Computed values

[transition-state theory on RPBE//r2SCAN+rVV10] α-cristobalite SiO2(101) with 4.9 single silanols per nm², reaction O-Fe(C5H5)* + NH3 → O-Fe(NH2)* + CpH (co-reactant's ligand exchange; following O-H* + FeCp2 → O-Fe(C5H5)* + CpH; the grafted Fe is bonded to one O and one OH of the surface), 1.63 nm² cell (remark: r2SCAN+rVV10 missed its lab check on barriers; a lower path may exist): log10 of the rate constant of crossing the barrier in s⁻¹ (from the adsorbed state, 400 °C) = 3.3
[transition-state theory on HSE06-D3(BJ)//r2SCAN+rVV10] amorphous Si3N4 with 4.3 F and 4.3 NH per nm², etch step (*N)3SiF + Cl(g) → (*N)2SiClF + *N• (Cl• breaking the Si-N back bond, from the Si side), at a site with one Si that starts bonded to F at 1.58, N at 1.73, N at 1.77 and N at 1.80 Å, whose 1.80 Å bond breaks, 1.16 nm² cell (remark: this method missed its lab check on barriers; a barrierless path may exist; a lower path may exist; for an etchant aimed at that atom, though a free one may go elsewhere; its edge-sharing tetrahedra may be unusually reactive; one patch of a glass that a learned potential made; one site of one small amorphous model; semilocal DFT tends to lower or remove radicals' barriers; the surface is metastable, as it has a lower form): log10 of the rate constant of crossing the barrier in s⁻¹ (from the adsorbed state, 25 °C) = 2.6, log10 of the rate constant of crossing the barrier in s⁻¹ (from the adsorbed state, 250 °C) = 7.1, log10 of the rate constant of crossing the barrier in s⁻¹ (from the adsorbed state, 600 °C) = 9.5
[transition-state theory on r2SCAN+rVV10] H-covered Si(111), reaction GeCl2(g) + H* → GeHCl2* (insertion in a surface bond) at a surface Si atom, 1.15 nm² cell (remark: not checked against measurements): log10 of the rate constant of crossing the barrier in s⁻¹ (from the adsorbed state, 800 °C) = 7.3, log10 of the rate constant of crossing the barrier in s⁻¹ (from the adsorbed state, 1000 °C) = 8.0
[transition-state theory on HSE06-D3(BJ)//r2SCAN+rVV10] Ge(100)-(2×1), with one SH and one H on each dimer, and every SH on the same side of the row, etch step (*Ge)2(*GeH)Ge(SH) + HF(g) + H2O(g) → (*Ge)(*GeH)GeF(SH) + *GeH + H2O(g) (HF breaking the Ge-Ge back bond, with H2O as the proton's relay), at a site where one Ge atom starts bonded to S at 2.26, Ge at 2.45, Ge at 2.46, Ge at 2.50 Å, 1.28 nm² cell (remark: r2SCAN+rVV10 missed its lab check on barriers): log10 of the rate constant of crossing the barrier in s⁻¹ (from the adsorbed state, 25 °C) = -23.7, log10 of the rate constant of crossing the barrier in s⁻¹ (from the adsorbed state, 250 °C) = -8.7, log10 of the rate constant of crossing the barrier in s⁻¹ (from the adsorbed state, 600 °C) = -0.7
[transition-state theory on HSE06-D3(BJ)//r2SCAN+rVV10] Si0.5Ge0.5(001)-(2×1) at the Si in-plane lattice parameter (ε = −2.0%), otherwise clean, reaction Si2H5* → SiH2* + SiH3* (decomposition of an adsorbed fragment; the group's SiH3 moves to a surface Si atom that is two bonds from its site, and its Si atom bonds to a surface Ge atom that is two bonds from its site) at the two atoms of one dimer (Si-Si2H5 and Si-H), in-plane supercell area 2.36 nm² (remark: r2SCAN+rVV10 missed its lab check on barriers; a lower path may exist; one random arrangement of the alloy; the reference surface isn't in its lowest form): log10 of the rate constant of crossing the barrier in s⁻¹ (from the start of the path, 400 °C) = -0.8, log10 of the rate constant of crossing the barrier in s⁻¹ (from the start of the path, 600 °C) = 2.5, log10 of the rate constant of crossing the barrier in s⁻¹ (from the start of the path, 800 °C) = 4.5, log10 of the rate constant of crossing the barrier in s⁻¹ (from the start of the path, 1000 °C) = 5.9